DFT results

At the PBE0-D3(BJ)//ωB97X-D3(BJ) level, gaseous MoMeF4⁺ (singlet, cation of: tetrafluoro(methyl)molybdenum) (remark: a ground state's spin is unsure) shows a triplet energy relative to the singlet (without ZPE) of 0.25 eV. According to ωB97M-V//ωB97X-D3(BJ), gaseous Mo(NtBu)(NMe2)2 (name: (tert-butylimido)bis(dimethylamido)molybdenum) (remark: a ground state's spin is unsure) has a triplet energy relative to the singlet (without ZPE) of 0.14 eV. At the PBE0-D3(BJ)//ωB97X-D3(BJ) level, gaseous IrOF4⁺ (singlet, cation of: tetrafluorooxoiridium) shows a triplet energy relative to the singlet (without ZPE) of 0.42 eV. At the ωB97M-V//ωB97X-D3(BJ) level, gaseous HfH(NMe2)2⁻ (singlet, anion of: bis(dimethylamido)hydridohafnium) shows a triplet energy relative to the singlet (without ZPE) of 0.38 eV. At the PBE0-D3(BJ)//ωB97X-D3(BJ) level, gaseous OsOCl3⁻ (singlet, anion of: trichlorooxoosmium) shows a triplet energy relative to the singlet (without ZPE) of 0.29 eV. At the ωB97M-V//ωB97X-D3(BJ) level, gaseous NBr2⁺ (singlet, cation of: nitrogen dibromide) shows a triplet energy relative to the singlet (without ZPE) of 0.31 eV. According to r2SCAN-D4//ωB97X-D3(BJ), gaseous Zr(MeCp)Me(OMe)⁻ (singlet, anion of: methoxo(methyl)(methylcyclopentadienyl)zirconium) has a triplet energy relative to the singlet (without ZPE) of 0.00 eV. At the B2GP-PLYP-D3(BJ)//ωB97X-D3(BJ) level, gaseous CClI (name: chloroiodomethylene) shows a triplet energy relative to the singlet (without ZPE) of 0.49 eV. At the PBE0-D3(BJ)//ωB97X-D3(BJ) level, gaseous ReO2Br (name: bromodioxorhenium) shows a triplet energy relative to the singlet (without ZPE) of 0.23 eV. According to PBE0-D3(BJ)//ωB97X-D3(BJ), gaseous Y(EtCp) (name: (ethylcyclopentadienyl)yttrium) (remark: a ground state's spin is unsure) has a triplet energy relative to the singlet (without ZPE) of 0.12 eV. According to ωB97M-V//ωB97X-D3(BJ), gaseous RuO2Br2 (name: dibromodioxoruthenium) has a triplet energy relative to the singlet (without ZPE) of 0.47 eV. At the B2GP-PLYP-D3(BJ)//ωB97X-D3(BJ) level, gaseous HfCpF2⁻ (singlet, anion of: (cyclopentadienyl)difluorohafnium) shows a triplet energy relative to the singlet (without ZPE) of 0.68 eV.